| Formula | Space group | Case | Theory | Remark | Result |
|---|---|---|---|---|---|
| hydroxyl-terminated α-Al2O3(0001), 15.3 bridging OH per nm² | - | reaction O-H* + AlEt3 → O-AlEt2* + C2H6 (first ligand exchange), 1.37 nm² surface cell | r2SCAN+rVV10 | - | Bader charge of the reacting Al atom at the transition state 2.43 e; Bader charge of the reacting C atom at the transition state -0.63 e |
| β-Si3N4 (0001) surface with NH2 and NH densities of 6.0 and 6.0 nm⁻², respectively | - | reaction N-H* + HfCp(NMe2)3 → N-Hf(NMe2)3* + CpH (first ligand exchange), 1.50 nm² surface cell | r2SCAN+rVV10 | - | Bader charge of the reacting N atom at the transition state -1.73 e; Bader charge of the reacting H atom at the transition state 0.31 e; Bader charge of the reacting Hf atom at the transition state 2.42 e |
| lutetium tin carbide (Lu3SnC) | Pm-3m | r2SCAN-relaxed structure | r2SCAN meta-GGA | - | ⟨v_F⟩ 5.00 ×10⁵ m/s |
| Si0.5Ge0.5(100)-p(2×2) (bare surface, buckled dimers) | - | SiH3Cl adsorbed, supercell area 1.22 nm², p_gas = 10 Pa | transition-state theory on HSE06-D3(BJ)//r2SCAN+rVV10 | not checked against measurements; one random arrangement of the alloy | common logarithm of the fraction of sites occupied by the intact molecule at equilibrium at 250 °C, disregarding reactions -6.0 |
| scandium trialuminide | Pm-3m | Zn replacing Al | DFT (PBEsol) | not checked against measurements | relative formation energy of Zn (most stable site = 0) under extreme Al-rich conditions, at which a native defect forms at no energy cost 0.00 eV; relative formation energy of Zn (most stable site = 0) under extreme Sc-rich conditions, at which a native defect forms at no energy cost 0.00 eV; E_f − E_f,min for Zn sites at mid-range chemical potentials 0.00 eV |
| fluorinated m-HfO2(001), 7.6 bridging F nm⁻², after an uptake of 0.9 HF nm⁻² | - | 1.05 nm² surface cell | r2SCAN+rVV10 | from a provisional projection; the starting surface has a lower form | average O-Hf back-bond ICOHP before surface modification (bonds that stay intact, surface O that receives 1 added H) -7.29 eV; mean ICOHP of remaining oxygen–hafnium back bonds after the modification at surface O attached to 1 added H -4.77 eV |
| amorphous In-Ga-Zn-O (In:Ga:Zn = 5:1:3) | - | In atom (with a share of the trapped electrons; neighbours O at 2.11, 2.23, 2.27 and 2.43 Å; nearest metal In at 2.82 Å; 4.17 Å from the defect) at interstitial H (charge -1; as a hydroxyl; nearest metals In at 2.4 Å, In at 2.6 Å, In at 2.6 Å, Ga at 2.7 Å and In at 3.0 Å) | LAK ΔSCF on r2SCAN geometries | not checked against measurements; a learned potential made the glass; the structure isn't a minimum in HSE06; it may ionize in a larger cell; metals trap two of the electrons, and in HSE06 such forms are almost never as stable as charge +1; without the cell's charged background, about 0.2 eV higher per unit of positive charge | In 3d core-level shift (CLS) from the mean In binding energy in the pristine film -0.44 eV |
| gas-phase reaction Se(OEt)2 + H2O → Se(OH)(OEt) + EtOH | - | - | ωB97M(2)//PBE0-D3(BJ) | not checked against measurements | molar enthalpy of reaction, Δ_rH_m, at 298 K 17.8 kJ/mol |
| gas-phase dissociative ionization e⁻ + Cu(acac)(CO) → Cu(CO)⁺ + acac + 2 e⁻ | - | acac: acetylacetonato | ωB97M-V//ωB97X-D3(BJ) | not checked against measurements | thermochemical onset at 0 K 10.92 eV |
| amorphous InGaZnO4 (a-InGaZnO4) | - | O atom (bonded to 2 In and 1 Zn; 2.95 Å from the defect) at an O vacancy holding one H (charge -1; as H on metal; the missing O was bonded to 1 In, 2 Ga and 1 Zn; nearest metals Zn at 1.8 Å, Ga at 2.2 Å, Ga at 2.4 Å, In at 2.5 Å and Ga at 2.9 Å) | HSE06 on r2SCAN geometries | such values missed their lab check; a learned potential made the glass; it may ionize in a larger cell; metals trap two of the electrons, and in HSE06 such forms are almost never as stable as charge +1; includes a lasting rearrangement of the glass | ¹⁷O quadrupole coupling C_Q (eQV_zz/h) 5.55 MHz |
| tantalum rhodium phosphide (TaRhP) | Pnma | r2SCAN cell and atomic positions, with c > a > b | r2SCAN + Boltzmann transport with a constant mean free path | this method missed its lab check | apparent carrier concentration from the magnitude of the mean Hall coefficient at 295 K 2.01 ×10²² cm⁻³; Hall mobility per nm of mean free path at 295 K 1.98 cm²/(V s) |
| a stack of pseudomorphic In0.5Ga0.5As on InP(001) | - | interface 2 | HSE06 hybrid DFT | the alloy is an ordered stand-in; not checked against measurements | conduction band offset (CBM of InP less that of In0.5Ga0.5As) 0.34 eV |
| C–H bond cleavage of C5H6* to C5H5* and H* over Si-terminated Mo3Si(110) | - | - | rev-vdW-DF2 | this method missed its lab check | E_a from the adsorbed reactant 0.79 eV; TS energy vs. gas-phase reactant -0.53 eV |
| amorphous Ga-Zn-O with Ga:Zn = 5:1 | - | H atom (neighbours Ga at 1.59 Å (which has 3 O), Ga at 1.90 Å (5 O); nearest O at 2.58 and 2.66 Å) at an O vacancy holding one H (charge 0; as H on metal; the missing O was bonded to 3 Ga; nearest metals Ga at 1.8 Å, Ga at 2.0 Å, Ga at 2.1 Å, Ga at 3.2 Å and Ga at 3.4 Å) | HSE06 on r2SCAN geometries | not checked against measurements; a learned potential made the glass; it may ionize in a larger cell; this form is never the stable one in HSE06 | isotropic hyperfine coupling a_iso(¹H) 34.2 MHz; principal hyperfine parameter A_ii of ¹H (smallest in magnitude) 24.1 MHz; principal ¹H hyperfine coupling constant of intermediate magnitude 26.3 MHz; ¹H hyperfine coupling tensor principal component (largest in magnitude) 52.3 MHz |
| amorphous Ga2O3 | - | Ga atom (bonded to 4 O; 3.74 Å from the defect) at interstitial H (charge +1; as a hydroxyl; nearest metals Ga at 2.4 Å, Ga at 2.5 Å, Ga at 2.7 Å, Ga at 3.1 Å and Ga at 3.3 Å) | LAK on r2SCAN geometries | such values missed their lab check; a learned potential made the glass; includes a lasting rearrangement of the glass; the sign means little, as η is near 1 | C_Q(⁷¹Ga) 20.5 MHz |
| interstitially incorporated W in amorphous Ru37Ta37N26 | - | initially placed in the largest voids and relaxed, averaged over sites | r2SCAN meta-GGA | this method missed its lab check; a learned potential made the glass; single hops understate the barrier to diffusion | migration barrier of the lowest-energy single hop, relative to its starting site 1.68 eV; E_sol(TS) of the lowest-barrier hop, ref. bulk W 3.09 eV |
| splitting of ReO(g) into atomic rhenium and atomic oxygen | - | - | ωB97M-V//ωB97X-D3(BJ) | not checked against measurements; a ground state's spin is unsure; lacks the spin-orbit correction | BDE(0 K) 4.77 eV |
| monolayer ZrSe2 on a polar monolayer of α-In2Se3-type In2S3 | - | 1×1 on 1×1 cells, the polar layer strained to fit, the polar layer's dipole away from ZrSe2, which lies on its sixfold side | optB86b-vdW | not checked against measurements; rough, as the gap is nearly or fully closed | valence band edge referenced to the upper vacuum level -5.714 eV; CBM energy referenced to the top-surface vacuum level -5.623 eV |
| In-doped, O-deficient tetragonal ZrO2 (P42/nmc) with In on 6.25% of cation sites and compensating vacancies on 1.56% of O sites | - | epitaxially strained to the (111) plane of the polar phase at +2% biaxial strain, in its own lowest-energy orientation, single Zr30In2O63 SQS | r2SCAN+rVV10 | not checked against measurements; the tetragonal cell is distorted, and is tetragonal only on average | average ion-clamped dielectric constant ε_∞ 4.98 |
| gas-phase dissociative ionization e⁻ + i-C3F7I → CF3CFICF2 + F⁺ + 2 e⁻ | - | parent molecule: heptafluoro-2-iodopropane | r2SCAN-D4//ωB97X-D3(BJ) | - | thermochemical onset at 0 K 22.49 eV |
| gas-phase dissociative ionization e⁻ + SiMe2F → SiMe2 + F⁺ + 2 e⁻ | - | - | B2GP-PLYP-D3(BJ)//ωB97X-D3(BJ) | not checked against measurements | thermochemical onset at 0 K 22.92 eV |
| SnHBr3 → SnBr3 + H (gas phase) | - | - | CCSD(T)//ωB97X-D3(BJ) | not checked against measurements | BDE(0 K) 2.86 eV |
| gaseous Rh(C2H5)(PF3)2 | - | - | ωB97X-D3(BJ) | - | dipole moment 3.34 D |
| amorphous Ga-Zn-O with Ga:Zn = 1:1 | - | Zn atom (neighbours O at 1.94, 1.95 and 1.96 Å; nearest metal Ga at 2.71 Å; 2.39 Å from the defect) at an O vacancy holding two H (charge +1; as H2; the missing O was bonded to 2 Ga and 2 Zn; nearest metals Ga at 1.9 Å, Zn at 2.4 Å, Zn at 3.0 Å, Zn at 3.0 Å and Ga at 3.1 Å) | r2SCAN meta-GGA | not checked against measurements; a learned potential made the glass; the isotropic part lacks core polarization; this form is never the stable one in HSE06 | isotropic ⁶⁷Zn hyperfine coupling constant 126 MHz; ⁶⁷Zn hyperfine tensor eigenvalue closest to zero 119 MHz; intermediate-magnitude ⁶⁷Zn A-tensor principal component 121 MHz; zinc-67 principal hyperfine parameter A of largest magnitude 139 MHz |